When erbium nickel boride (ErNiB4) (Pbam) is calculated with r2SCAN, the absorption cross section per unit volume of a small sphere in water from 400 to 700 nm is 15 μm²/μm³ and the absorption cross section per unit volume of a small sphere in water from 700 to 1350 nm is 8.6 μm²/μm³. We ran r2SCAN on manganese gallium germanide (Mn2GaGe) (I4mm) and found that its absorption cross section per unit volume of a small sphere in water from 400 to 700 nm is 12 μm²/μm³ and its absorption cross section per unit volume of a small sphere in water from 700 to 1350 nm is 4.3 μm²/μm³. When Sr2PdAuIn4 intermetallic (Amm2) is calculated with r2SCAN, the absorption cross section per unit volume of a small sphere in water from 400 to 700 nm is 16 μm²/μm³ and the absorption cross section per unit volume of a small sphere in water from 700 to 1350 nm is 6.2 μm²/μm³. When Ag2Au (I4/mmm) is calculated with r2SCAN, the absorption cross section per unit volume of a small sphere in water from 400 to 700 nm is 44 μm²/μm³ and the absorption cross section per unit volume of a small sphere in water from 700 to 1350 nm is 0.66 μm²/μm³. We ran r2SCAN on In2Ir2PtSnY3 (Amm2) and found that its absorption cross section per unit volume of a small sphere in water from 400 to 700 nm is 15 μm²/μm³ and its absorption cross section per unit volume of a small sphere in water from 700 to 1350 nm is 6.3 μm²/μm³. When Ni5ZnGa2 (Cmmm) is calculated with r2SCAN, the absorption cross section per unit volume of a small sphere in water from 400 to 700 nm is 21 μm²/μm³ and the absorption cross section per unit volume of a small sphere in water from 700 to 1350 nm is 3.3 μm²/μm³. When ordered Sr0.5Ca0.5Mg2 (F-43m) is calculated with r2SCAN, the absorption cross section per unit volume of a small sphere in water from 400 to 700 nm is 34 μm²/μm³ and the absorption cross section per unit volume of a small sphere in water from 700 to 1350 nm is 2.6 μm²/μm³. When Fe4Rh5Pt intermetallic (P4/mmm) is calculated with r2SCAN, the absorption cross section per unit volume of a small sphere in water from 400 to 700 nm is 10 μm²/μm³ and the absorption cross section per unit volume of a small sphere in water from 700 to 1350 nm is 4.2 μm²/μm³.